First-principles data

Q: What does PBE0-D3(BJ)//ωB97X-D3(BJ) give for the gas-phase dissociative electron attachment e⁻ + Co(SiCl3)(CO)3 → Co(CO)3 + SiCl3⁻ (remark: not checked against measurements; the double hybrid and the other functionals disagree)?
A: The thermochemical threshold energy at 0 K is -0.67 eV.

Q: What does CCSD(T)//ωB97X-D3(BJ) give for the gas-phase ion-pair formation e⁻ + AlH2Me → AlH2⁺ + CH3⁻ + e⁻ (remark: not checked against measurements)?
A: The thermochemical threshold energy at 0 K is 10.54 eV.